Calculated properties

G₀W₀@r²SCAN, with the vacuum from r²SCAN predicts that the (3-2-12) facet of Sr6BiAl(BO3)6 (R-3, #148) (remark: about 0.3 eV less on a face of like energy) has an electron affinity by G0W0 of 0.62 eV and an ionisation energy by G0W0 at the most stable face of 7.38 eV.

r²SCAN+D4 gives Sb16Te3 (R-3m, #166) a calculated band gap of 0.00 eV.

r²SCAN+rVV10 gives the (10-14) surface of Ba2SbH (R-3m) (against: InP) (remark: a learned potential puts a cut that couldn't be used 0.06 J/m² lower; the crystal distorts in a learned potential) a semilocal ionisation energy of 3.53 eV and a semilocal electron affinity of 1.99 eV.

r²SCAN+rVV10 gives ordered Sn0.4Ge0.6Te (R3m, #160) a density of 6.26 g/cm³, an energy above competing phases of 28 meV/atom and a cohesive energy of 3.29 eV/atom.

r2SCAN meta-GGA gives Pd13B2 (P-1, #2) a shear modulus of 38 GPa and a Young's modulus of 105 GPa.

r2SCAN meta-GGA gives TbCu2Ga3 (P6/mmm, #191) a bulk modulus of 106 GPa.

r2SCAN meta-GGA gives Mn3Al (Fm-3m, #225) a bulk modulus of 91 GPa.

r2SCAN meta-GGA gives the dilute limit of Mo doping in Hf5ZrN6 (C2/m, #12) a heat of solution of Mo of 0.62 eV, a heat of solution of Mo at saturation of 0.77 eV and a change of volume by one atom of Mo of -3.2 Å³.